Computed values

At the r2SCAN level, Mg2Ge2As3P (C2) shows a mean Mg on-site force constant of 96 N/m, a mean Ge on-site force constant of 189 N/m, a mean As on-site force constant of 154 N/m and a mean P on-site force constant of 164 N/m.